Simulation summary

Ta2AsP (space group Cm, no. 8) by DFT-r2SCAN → mean Ta–neighbor distance (6 nearest neighbors) 2.576 Å